DFT results

1. β-trisilicon tetranitride, carbon–carbon complex ($\mathrm{C_{Si}}$–$\mathrm{C_{Si}}$), total magnetization (μB): 1 for q = +1, 0 for q = 0, metastable minimum for q = 0: DFT-HSE06 (remark: the pair isn't bound at some charges) ΔQ (+1/0) 1.00 amu^½ Å, ΔR$_{max}$ between charge states +1 and 0 0.14 Å
2. α-Al2O3 [R-3c], Y on Al's site next to a vacancy of O, net spin 1 μB at charge +1 and 0 μB at charge 0: DFT-r2SCAN ΔQ (+1/0) 1.60 amu^½ Å, ΔR$_{max}$ between charge states +1 and 0 0.17 Å
3. monoclinic hafnium(IV) oxide, tungsten–hydrogen complex ($\mathrm{W_{Hf}}$–$\mathrm{H_{i}}$), spin-polarized, total moment 0 μB at charge state +3 and 1 μB at charge state +2: DD-r2SCAN (remark: the pair isn't bound at some charges) ΔQ (+3/+2) 1.60 amu^½ Å, ΔR$_{max}$ between charge states +3 and +2 0.13 Å